crystal; space group; case; theory; final N_vac(In); final N_vac(P); total number of atoms left in interstitial, off-lattice or antisite positions; number of same-species replacements; final displacement of the primary knock-on atom [Å]
indium phosphide InP; No. 216; P knock-on, PKA coordinated by 4 In, 144-atom supercell, 0 K, recoil direction [0.17 -1 0.01], 48° from the direction to a bonded neighbor, impact parameter 1.7 Å with the In atom 4.6 Å ahead, single trajectory, PKA energy 15.7 eV; r²SCAN molecular dynamics; 0.00; 1; 3; 0.00; 4.1